Calculated properties

| compound | case | method | Bader charge of the reacting W atom at the transition state [e] | Bader charge of the reacting S atom at the transition state [e] | Bader charge of the reacting Hf atom at the transition state [e] | Bader charge of the reacting N atom at the transition state [e] |
|---|---|---|---|---|---|---|
| bare W(110) | reaction [C2H5S]* + Hf(NMe2)4 → NMe2* + [C2H5S]Hf(NMe2)3 (Hf(NMe2)4 = tetrakis(dimethylamido)hafnium) at a full inhibitor layer of diethyl disulfide (bound by Et2S2 → 2 C2H5S*; 2.7 per nm²), 1.48 nm² cell | r2SCAN+rVV10 | 0.21 | -0.57 | 2.42 | -1.18 |